Calculated properties

Compound	Symmetry	System	Functional	Remark	Electron effective mass [electron masses]
BeS (beryllium monosulfide)	No. 164	-	r2SCAN+D3(BJ)	-	0.51
B2InO6Tl	No. 148	-	DFT-r2SCAN	-	0.46
Li2SiF6 (lithium silicofluoride)	No. 150	-	DFT-PBEsol	-	0.67
Ca2SnTe3	No. 164	-	DFT-PBEsol	-	0.42
BiK2Mg4Rb2Sb3	No. 107	-	r2SCAN+rVV10	-	0.15
As3Cd2PSi2	No. 5	-	HISS	-	0.29
P8Si3SnZn4	No. 5	-	DFT-HSE06	-	0.37
Ba2H3In3Sn3Sr	No. 146	-	DFT-r2SCAN	doubtful	0.05
Cl2FRb	No. 8	-	GAM	-	1.11
FrI2K	No. 166	-	mBEEF	-	0.37
α-lanthanum disulphide	-	-	DFT-PBEsol	-	0.40
orthorhombic SiP2	Pnma	sheet, 1 layer	DFT (LDA)	-	0.26
AcNaPb2SSe3	No. 44	-	DFT-PBEsol	-	0.30
Cs2SnHg2Te4	C2/m	-	r2SCAN+rVV10	doubtful	0.51
H2HfSe	No. 166	2D form, layer number N = 1	TASK	-	1.05
AlAs2BIn4P4	No. 1	-	DFT-r2SCAN	-	0.10
Cd2HgS3Se3Zn3	No. 8	-	DFT-r2SCAN	-	0.12
Pb3SSe2	No. 15	-	DFT-r2SCAN	doubtful	0.16
AlAs2In2Sb	No. 8	-	DFT-HSE06	-	0.06
Ba4HfO12Sn3	No. 166	-	DFT-PBEsol	-	0.35
Br6Ca2Pb	No. 12	2D form, layer number N = 1	rVV10	-	0.69
AlAs4GaSiZn	No. 82	-	DFT-PBEsol	doubtful: two programs disagree under PBEsol	0.07
Hf2Pt2GaBi	I-42d	-	DFT-HSE06	-	0.62
Mo2Nb2O11	No. 166	2D form, 2 monolayers	rVV10	-	0.58